Simulation summary

Compound & Space group & System & Functional & Result \\
\hline
Ca3ScAu4 & P4/mmm & -4.5% biaxial strain in the (001) plane & DFT (r2SCAN) & lattice constant a 3.367 Å; c-axis lattice parameter 15.15 Å; D$_{calc}$ 9.211 g/cm3; average nearest-neighbor distance 3.000 Å; minimum first-shell distance around Au 2.863 Å; d$_{max}$ from Au to its first coordination shell 3.180 Å \\
AlGaSSe$_{2}$ & Pmm2 & - & hybrid DFT (HSE06) & lattice constant a 6.994 Å; unit-cell edge length b 6.994 Å; c-axis lattice parameter 11.28 Å; D$_{calc}$ 3.450 g/cm3; average nearest-neighbor distance 2.296 Å \\
Co$_{3}$Ni$_{2}$ & P$\bar{3}$m1 & - & DFT-PBEsol & lattice constant a 2.453 Å; c-axis lattice parameter 19.90 Å; D$_{calc}$ 9.422 g/cm3; average nearest-neighbor distance 2.431 Å \\
ZnCu$_{2}$Al$_{2}$Te$_{6}$ & P1 & - & DFT (r2SCAN) & lattice constant a 7.266 Å; unit-cell edge length b 7.269 Å; c-axis lattice parameter 8.044 Å; D$_{calc}$ 5.297 g/cm3; average nearest-neighbor distance 2.573 Å \\